Simulation summary

We ran GGA-PBEsol on Sc$_5$TiN$_6$ (space group P$\bar{3}$m1, no. 164) and found that its density of states within about 0.4 eV of the Fermi level is 0.141 states/eV per atom.
We ran r²SCAN on Cu$_3$V$_2$Sb$_4$ (space group P6$_3$/mmc, no. 194) (-2.25% axial strain along [1$\bar{1}$00] at fixed cross-section) and found that its density of states within about 0.4 eV of the Fermi level is 0.421 states/eV per atom, its energy relative to the unstrained cell is 6.357 meV/atom and its uniaxial stress, positive in tension is -4.842 GPa.
When CuF (space group I4/mmm, no. 139) is calculated with r²SCAN, the net magnetic moment is 0.04 μB per atom.
When ordered CdS$_{0.5}$Se$_{0.25}$Te$_{0.25}$ (space group Pm, no. 6) (external pressure of 2 GPa) is calculated with HSE06@PBE, the theoretical smallest direct gap is 1.121 eV.
We ran PET-OMat-S (machine-learned potential) on SnSi2GeO8 (space group C2) (+3.6% uniaxial strain along [010]) and found that its volume is 16.6 Å³ per atom.
We ran r²SCAN on VMoN$_2$ (space group P$\bar{3}$m1, no. 164) (+3% strain applied along the [0001] axis) and found that its theoretical band gap is 0.00 eV.
We ran GGA-PBE on Nb$_3$TiO$_8$ (space group C2/m, no. 12) (under biaxial strain of -3% in the (001) plane) and found that its density of states within about 0.4 eV of the Fermi level is 0.477 states/eV per atom, its spin polarisation near the Fermi level is 2.58 %, its energy relative to the unstrained cell is 16.55 meV/atom and its mean in-plane stress, positive in tension is -7.420 GPa.
When ordered InP$_{0.6}$As$_{0.4}$ (space group R3m, no. 160) is calculated with r²SCAN, the hole mass (harmonic mean over directions) is 0.117 m_e.
We ran GGA-PBE on ordered Ga$_{0.5}$Al$_{0.5}$N (space group P3m1, no. 156) (under biaxial strain of +2% in the (0001) plane) and found that its lattice constant a is 3.237 Å, its lattice constant c is 10.17 Å, its density is 4.487 g/cm³, its mean distance to the nearest neighbour is 1.939 Å, its shortest distance from Al to its first shell of neighbours is 1.911 Å and its longest distance from Al to its first shell of neighbours is 1.950 Å.
When Fe$_5$Co$_2$MnNi$_2$ (space group P4/mmm, no. 123) (-1% strain applied along the [100] axis) is calculated with GGA-PBEsol, the net magnetic moment is 1.88 μB per atom.
We ran AM05 on ordered AlP$_{0.5}$Sb$_{0.5}$ (space group R3m, no. 160) (under biaxial strain of +1% in the (0001) plane) and found that its volume is 25.1 Å³ per atom.
When thortveitite-type Cd$_2$As$_2$O$_7$ is calculated with GGA-PBE, the shortest distance from O to its first shell of neighbours is 1.705 Å and the longest distance from O to its first shell of neighbours is 1.764 Å.
We ran SevenNet-0 (machine-learned potential) on WCo$_2$ (space group Fd$\bar{3}$m, no. 227) and found that its formation energy is -0.10 eV per atom.
When La$_2$YAl$_3$O$_9$ (space group Cmmm, no. 65) is calculated with PBE0@PBE, the theoretical band gap is 5.70 eV.
When ordered AlP$_{0.5}$As$_{0.25}$Sb$_{0.25}$ (space group Pmm2, no. 25) is calculated with GGA-PBEsol, the volume is 23.0 Å³ per atom.
When SiGe (space group Cm) (at 2 GPa) is calculated with GFN1-xTB (tight binding), the volume is 23.3 Å³ per atom.
We ran PET-MAD-S 1.6 (machine-learned potential) on Zn2Hg4S3Te3 (space group P3m1) and found that its shear modulus (Hill average) is 15.18 GPa, its Young's modulus (Hill average) is 41.17 GPa, its elastic constant C11 is 65.54 GPa, its elastic constant C12 is 33.86 GPa, its elastic constant C13 is 35.70 GPa and its elastic constant C33 is 94.45 GPa.
When ZrSnSe$_4$ (space group P2/m, no. 10) is calculated with rev-vdW-DF2, the formation energy is -0.80 eV per atom.
We ran HSEsol on Mg$_2$AsCl (space group R3m, no. 160) (+2.25% axial strain along [0001] at fixed cross-section) and found that its theoretical smallest direct gap is 0.542 eV.
We ran r2SCAN+D3(BJ) on HfSSe (space group P3m1, no. 156) (P3m1 atomic arrangement with 50% mixed pairs) and found that its lattice constant a is 3.683 Å, its lattice constant c is 24.14 Å, its density is 6.782 g/cm³ and its mean distance to the nearest neighbour is 2.577 Å.
When Ba$_2$RuTaO$_6$ (space group Fm$\bar{3}$m, no. 225) is calculated with MACE-MPA-0 (machine-learned potential) (remark: without LO-TO splitting), the highest zone-center phonon frequency is 721 cm⁻¹.
We ran r²SCAN on Rb$_6$MnFeO$_5$ (space group Cm, no. 8) and found that its largest spin moment on one atom is 4.250 μB.
We ran PBE+rVV10L on Ni and found that its bulk modulus is 206 GPa. Experiment gives it a bulk modulus of 183 GPa (polycrystal, 293 K).
When RbGeBrI$_2$ (space group Cm, no. 8) (+1.2% strain applied along the [001] axis) is calculated with GGA-PBEsol, the mean transverse strain is -0.126 %.
When TiMo2CrB4 (space group Amm2) (+2% biaxial strain in the (100) plane) is calculated with r²SCAN, the net magnetic moment is 0.25 μB per atom.
When Pb$_2$BiNbO$_6$ (space group P4/mmm, no. 123) (keeping the Ba$_2$BiNbO$_6$ lattice) is calculated with vdW-DF-C09, the density of states within about 0.2 eV of the Fermi level is 0.159 states/eV per atom.
We ran vdW-DF-cx on ordered W$_{0.5}$Mo$_{0.5}$N (space group P6$_3$/mmc, no. 194) (under biaxial strain of +1.5% in the (0001) plane) and found that its density of states within about 0.2 eV of the Fermi level is 0.368 states/eV per atom.
When GeSi$_2$O$_6$ (space group C2, no. 5) is calculated with SevenNet-l3i5+D3(BJ) (machine-learned potential), the volume is 13.0 Å³ per atom.
We ran GGA-PBE on MnNbP$_2$ (space group P$\bar{3}$m1, no. 164) (external pressure of 3 GPa) and found that its volume is 14.2 Å³ per atom.
We ran HSE06@PBE on β-quartz SiO$_2$ (under biaxial strain of +2.4% in the (0001) plane) and found that its theoretical band gap is 7.37 eV. In experiments on unstrained SiO2 (phase not stated), the band gap is 8.8 eV (approximate value).
We ran GGA-PBE on RuNiSi2 (space group P21) (+0.8% biaxial strain in the (100) plane) and found that its volume is 12.4 Å³ per atom.
When Zn$_3$S$_2$Se (space group Cm, no. 8) is calculated with Stillinger-Weber (force field), the volume is 21.0 Å³ per atom.